* tetragonal WZnAl$_{2}$ (space group I$\bar{4}$m2), at 5 GPa: r²SCAN density of states within about 0.2 eV of the Fermi energy 0.119 states/eV per atom